## SrIn2H2 (No. 164)
optB88-vdW results
formation enthalpy: -0.31 eV/atom